DFT results

## silicon (100) surface in the 2×1 reconstruction with one fluorine atom at each end of every dimer, etch step (*Si)2(*SiF)SiF + F2(g) → (*Si)(*SiF)SiF2 + *SiF (F2 breaking the Si-Si back bond; doped with As; As in place of a subsurface Si, two bonds from the site), 1.18 nm² surface cell
r2SCAN+rVV10 results
remark: a state is metallic, and so sensitive to the k-mesh; for very heavy doping, and the dopant's effect is uncertain by about 0.1 eV
change in outward dipole moment per cell after the reaction step and removal of any gaseous product, relative to the surface before the step: -0.04 e Å